DFT results

| Compound | System | Functional | Average QTAIM atomic charge of N [e] |
|---|---|---|---|
| (Sr, Ti)-codoped w-GaN with Sr on 4.17% and Ti on 4.17% of cation sites | 0 GPa, Ga₄₄Sr₂Ti₂N₄₈ quasirandom supercell, single configuration | r2SCAN+rVV10 | -1.67 |